Simulation summary

The reaction AlHMe2 → AlMe2* + H* (dissociative adsorption) on clean Ir(111) (1.02 nm² surface cell) was studied in r2SCAN+rVV10 (remark: not checked against measurements), where its reaction energy (from the separated reactants to the product, at the best site found) equals -3.62 eV.